Formula & System & Functional & Remark & Result \\
\hline
amorphous SiO2 surface with an OH density of 4.1 nm⁻² & reaction O-H* + AlMe2(OiPr) → O-AlMe(OiPr)* + CH4 (first ligand exchange), 1.45 nm² cell & transition-state theory on rev-vdW-DF2//r2SCAN+rVV10 & r2SCAN+rVV10 missed its lab check on barriers; one patch of a glass that a learned potential made; the reference surface relaxed to a lower form & log10 k (s⁻¹) for barrier crossing from the adsorbed state, 100 °C 4.6; log10 k (s⁻¹) for barrier crossing from the adsorbed state, 200 °C 6.2; log10 k (s⁻¹) for barrier crossing from the adsorbed state, 300 °C 7.3; log10 k (s⁻¹) for barrier crossing from the adsorbed state, 400 °C 8.0 \\
(001)-(2×1) surface of Si, clean away from the reaction site & reaction CH3* + H* → CH4(g) (recombinative desorption) at facing atoms of two dimer rows (Si-CH3 and Si-H), 2.36 nm² cell & transition-state theory on HSE06-D3(BJ)//r2SCAN+rVV10 & r2SCAN+rVV10 missed its lab check on barriers; a bare dimer is flat rather than buckled in some state; a state with two lone dangling bonds may have a lower, spin-polarized form & log10 of k in 1/s for the activated step at a temperature of 400 °C -8.3; log10 of k in 1/s for the activated step at a temperature of 600 °C -3.3; log10 of k in 1/s for the activated step at a temperature of 800 °C -0.2; log10 of k in 1/s for the activated step at a temperature of 1000 °C 1.9 \\
β-Si3N4(0001) with 6.0 NH2 and 6.0 NH per nm² & reaction N-H* + ZnEt2 → N-ZnEt* + C2H6 (first ligand exchange), 1.50 nm² cell & transition-state theory on ωB97M-V//r2SCAN+rVV10 with a CCSD(T) cluster correction & r2SCAN+rVV10 missed its lab check on barriers & log10 k (s⁻¹) for barrier crossing from the adsorbed state, 300 °C 1.3; log10 k (s⁻¹) for barrier crossing from the adsorbed state, 400 °C 3.0 \\
Si0.5Ge0.5(100)-(2×1), with one H on each dimer atom & reaction Si-H* + ZrCl4 → Si-ZrCl3* + HCl (ligand exchange on a hydrogen-ended surface), 1.22 nm² cell & transition-state theory on rev-vdW-DF2//r2SCAN+rVV10 & not checked against measurements; one random arrangement of the alloy; the products lie above the transition state & log10 k (s⁻¹) for barrier crossing from the adsorbed state, 300 °C -0.1; log10 k (s⁻¹) for barrier crossing from the adsorbed state, 400 °C 1.9 \\